Co3Si (Fm-3m) / HSE06 / cell volume per atom 11 Å³/atom
Al3 Pt2 Ru2 Ti1 (P4mm) / MACE-MPA-0 (machine-learned potential) / cell volume per atom 14 Å³/atom